compound & case & functional & remark & film thickness from the topmost atom of the uncoated substrate to the topmost atom of the monolayer, ignoring hydrogen [Å] \\
\hline
bare monoclinic WO3(001) substrate & ordered monolayer of the thiol C11H24OS (R-SH → RS* + H*, R = 11-hydroxyundecyl, H* on a surface anion), 3.69 molecules per nm², 2 per cell & rev-vdW-DF2 & this kind of calculation missed its lab check; protons moved, so the layer isn't quite the equation's product & 10.4 \\
pristine (111) facet of Ag & ordered monolayer of the carboxylic acid C5H10O2 (R-COOH → RCOO* + ½ H2, R = butyl), 5.56 molecules per nm², 2 per cell & rev-vdW-DF2 & this kind of calculation missed its lab check & 7.2 \\
bare anatase TiO2(101) & ordered monolayer of the carboxylic acid C13H26O2 (R-COOH → RCOO* + H*, R = dodecyl, H* on a surface anion), 3.45 molecules per nm², 2 per cell & rev-vdW-DF2 & this kind of calculation missed its lab check & 11.2 \\
pristine (100) facet of Cu & ordered monolayer of the phosphonic acid C10H6F17O3P (R-PO(OH)2 → RPO3H* + ½ H2, R = 1H,1H,2H,2H-perfluorodecyl), 3.16 molecules per nm², 1 per cell & rev-vdW-DF2 & this kind of calculation missed its lab check & 13.6 \\